Formula; Case; Functional; Remark; Result
isolated slab with 4 metal-atom layers built from bulk ferroelectric Pca21 HfO2 in the (001) orientation; polar axis c, 1×2 cell, with 1 × (O²⁻ added on the positive face and O²⁻ taken off on the negative face) per 52 Å² cell; PBEsol on r2SCAN+rVV10 geometries; "not checked against measurements; it may have no barrier to the lower form; only metastable"; "surface energy σ (mean of both faces) 2.0 J/m2; excess energy over the monoclinic bulk crystal (space group P21/c) 858.6 meV per cation; vacuum level on the side the polarization points toward minus that on the opposite side -0.83 eV"
a free-standing (211) film of 5 cation layers cut from antipolar orthorhombic (Pbca) Hf0.5Zr0.5O2; indexed on a 10.0 × 5.2 × 5.1 Å cell, Hf and Zr in alternate planes, at +1.5% biaxial strain, bare; one-shot HSE06 on r2SCAN+rVV10 orbitals and geometries; "not checked against measurements; it may have no barrier to the lower form; only metastable"; "surface energy σ (mean of both faces, relative to the equally strained crystal) 1.3 J/m2; relative energy (unstrained monoclinic P21/c bulk taken as zero) 439.2 meV per cation"
unsupported 10-cation-layer slab model of the rutile (P42/mnm) TiO2 (001) surface; 2×2 cell, with 4 × (O replaced by 2 F) on each face per 84 Å² cell; LDA on r2SCAN+rVV10 geometries; not checked against measurements; "surface energy σ (mean of both faces, relative to the crystal and free HF and H2O at 0 K) -0.1 J/m2; ΔE_rxn per O exchanged for 2 F (clean-slab reference, HF consumed, H2O formed, negative if favored) -2.213 eV; magnitude of the vacuum-level step across the film 0.02 eV"